DFT results

* AgCd2AlTe4 [I-42m], Co substituting for Al, 1 in 4: DFT (r2SCAN) net spin moment of the cell 2 μB, largest spin moment on one atom 2.209 μB
* tetragonal SrZnSbF [P4/nmm], neutral interstitial Zn, 32-atom simulation cell: DFT (r2SCAN) (remark: doubtful) net spin moment of the cell 0.222 μB, largest spin moment on one atom 0.057 μB
* monoclinic Ti3SiO8 [Pm], neutral O vacancy (site 4 of 8), 24-atom simulation cell: DFT (r2SCAN) net spin moment of the cell 2 μB, largest spin moment on one atom 0.554 μB
* rhombohedral SrAg6F8 [R-3], neutral Ag vacancy, 30-atom simulation cell: TM net spin moment of the cell 1 μB, largest spin moment on one atom 0.172 μB
* orthorhombic Pb5CdSe3Te3 [Pmm2], neutral Te-on-Pb antisite (site 1 of 5), 24-atom simulation cell: mTASK (remark: doubtful) net spin moment of the cell 0.002 μB
* B1 KBr, neutral Br vacancy, 54-atom simulation cell: DFT (r2SCAN) net spin moment of the cell 1 μB, largest spin moment on one atom 0.016 μB
* trigonal Sr3HfFe2O9 [P-3m1], neutral Fe vacancy, 45-atom simulation cell: PBE0 net spin moment of the cell 16 μB, largest spin moment on one atom 3.180 μB
* MnGa5 [I4/mcm], Ge substituting for Ga (9-fold site), 1 in 20: DFT (PBEsol) (remark: doubtful) net spin moment of the cell 5.828 μB
* scheelite-type SrMoO4 [I41/a], Rh incorporated on the Mo sublattice, doped with 12.5% rhodium: DFT (PBEsol) net spin moment of the cell 1 μB, largest spin moment on one atom 0.359 μB
* Gd2O3 [Ia-3], Ru substituting for Gd (site 1 of 2), 1 in 16: DFT (PBEsol) net spin moment of the cell 106 μB, largest spin moment on one atom 6.847 μB
* LiNbO2 [P63/mmc], Ce substituting for Nb, 1 in 8: DFT (r2SCAN) (remark: doubtful: the moment doesn't fit the electron count, so bands are partly filled on this k-mesh) net spin moment of the cell 0.874 μB, largest spin moment on one atom 0.160 μB
* sodalite-type Ca4Al6O13, Rh incorporated on the Al sublattice, substitution level 1/12: DFT (PBEsol) net spin moment of the cell 2 μB, largest spin moment on one atom 1.060 μB